First-principles data

Crystal; Space group; System; Method; Remark; Highest phonon wavenumber at q = 0 (without LO–TO splitting) [cm⁻¹]
Ba2AlTaO6; Fm-3m; -; DFT-LDA; without LO-TO splitting; 793
CsNaZnO2; C2/c; -; DFT (PBEsol); without LO-TO splitting; 496
MgTlBiCl6; P312; -1.2% biaxial strain in the (11-20) plane; DFT (r2SCAN); without LO-TO splitting; 271
Y2TaNbSi2; P-4m2; -; DFT (PBEsol); without LO-TO splitting; 319